Computed values

compound; symmetry; theory; result
tetragonal Cs₄AsI; P4/mmm, No. 123; r2SCAN+rVV10; magnetic moment 0.00 μB/atom
orthorhombic LaPt₂Ga; Cmcm, No. 63; DFT (PBE); bulk modulus 115 GPa
orthorhombic CsCuSe; Cmce, No. 64; HSE06 hybrid DFT; calculated least direct gap 1.76 eV
orthorhombic manganese diselenide (MnSe₂); Pnnm, No. 58; HSE06 hybrid DFT; calculated least direct gap 0.68 eV